tetragonal Zr₂Co (I4/mcm) by r2SCAN -> states at the Fermi level per eV per atom of its element (Zr 4d) 0.80, states at the Fermi level per eV per atom of its element (Co 3d) 0.54
tetragonal CaLaIn₂ (I4/mmm) by r2SCAN -> states at the Fermi level per eV per atom of its element (Ca 3d) 0.23, states at the Fermi level per eV per atom of its element (La 5d) 0.59, states at the Fermi level per eV per atom of its element (La 4f) 0.068, states at the Fermi level per eV per atom of its element (In 5s) 0.027, states at the Fermi level per eV per atom of its element (In 5p) 0.26
monoclinic La₈RuRh₂Ir (P2/m) by r2SCAN -> states at the Fermi level per eV per atom of its element (La 5d) 0.83, states at the Fermi level per eV per atom of its element (La 4f) 0.077, states at the Fermi level per eV per atom of its element (Ru 4d) 0.15, states at the Fermi level per eV per atom of its element (Rh 4d) 0.13, states at the Fermi level per eV per atom of its element (Ir 5d) 0.093
monoclinic MoCr₅Rh₆ (P2/m) by r2SCAN -> states at the Fermi level per eV per atom of its element (Mo 4d) 1.02, states at the Fermi level per eV per atom of its element (Cr 3d) 0.80, states at the Fermi level per eV per atom of its element (Rh 4d) 0.55
trigonal Ti₃NbC₂As₂ (P3m1) by r2SCAN -> states at the Fermi level per eV per atom of its element (Ti 3d) 0.80, states at the Fermi level per eV per atom of its element (Nb 4d) 0.84, states at the Fermi level per eV per atom of its element (C 2p) 0.12, states at the Fermi level per eV per atom of its element (As 4s) 0.017, states at the Fermi level per eV per atom of its element (As 4p) 0.38
B19 VPt (Pmma) by r2SCAN -> states at the Fermi level per eV per atom of its element (V 3d) 0.64, states at the Fermi level per eV per atom of its element (Pt 5d) 0.15
Ni12ZnSi3 (P4/mmm) by r2SCAN -> states at the Fermi level per eV per atom of its element (Ni 3d) 0.68, states at the Fermi level per eV per atom of its element (Zn 3d) 0.014, states at the Fermi level per eV per atom of its element (Si 3p) 0.11
FePd2 (I4/mmm) by r2SCAN -> states at the Fermi level per eV per atom of its element (Fe 3d) 0.63, states at the Fermi level per eV per atom of its element (Pd 4d) 0.24
orthorhombic Y₂Ir₂In (Immm) by r2SCAN -> states at the Fermi level per eV per atom of its element (Y 4d) 0.60, states at the Fermi level per eV per atom of its element (Ir 5d) 0.58, states at the Fermi level per eV per atom of its element (In 5s) 0.059, states at the Fermi level per eV per atom of its element (In 5p) 0.59
monoclinic La₃Co₄Ga₂ (C2/m) by r2SCAN -> states at the Fermi level per eV per atom of its element (La 5d) 0.63, states at the Fermi level per eV per atom of its element (La 4f) 0.065, states at the Fermi level per eV per atom of its element (Co 3d) 0.59, states at the Fermi level per eV per atom of its element (Ga 4s) 0.022, states at the Fermi level per eV per atom of its element (Ga 4p) 0.32
Fe4NiRh (C2/m) by r2SCAN -> states at the Fermi level per eV per atom of its element (Fe 3d) 0.72, states at the Fermi level per eV per atom of its element (Ni 3d) 0.95, states at the Fermi level per eV per atom of its element (Rh 4d) 0.33
tetragonal Sr₃Ru₂O₇ by r2SCAN -> states at the Fermi level per eV per atom of its element (Sr 4d) 0.021, states at the Fermi level per eV per atom of its element (Ru 4d) 0.69, states at the Fermi level per eV per atom of its element (O 2p) 0.085
LaYCo2Si4 (Amm2) by r2SCAN -> states at the Fermi level per eV per atom of its element (La 5d) 0.47, states at the Fermi level per eV per atom of its element (La 4f) 0.072, states at the Fermi level per eV per atom of its element (Y 4d) 0.46, states at the Fermi level per eV per atom of its element (Co 3d) 0.70, states at the Fermi level per eV per atom of its element (Si 3p) 0.22
orthorhombic Ca₃Pt₃In (Cmcm) by r2SCAN -> states at the Fermi level per eV per atom of its element (Ca 3d) 0.23, states at the Fermi level per eV per atom of its element (Pt 5d) 0.18, states at the Fermi level per eV per atom of its element (In 5s) 0.077, states at the Fermi level per eV per atom of its element (In 5p) 0.47
tetragonal CrPd₆Te₂ (I4mm) by r2SCAN -> states at the Fermi level per eV per atom of its element (Cr 3d) 1.78, states at the Fermi level per eV per atom of its element (Pd 4d) 0.52, states at the Fermi level per eV per atom of its element (Te 5s) 0.038, states at the Fermi level per eV per atom of its element (Te 5p) 0.69
monoclinic Ba₅Sr₂Ca₅ (C2/m) by r2SCAN -> states at the Fermi level per eV per atom of its element (Ba 5d) 0.98, states at the Fermi level per eV per atom of its element (Sr 4d) 0.71, states at the Fermi level per eV per atom of its element (Ca 3d) 0.47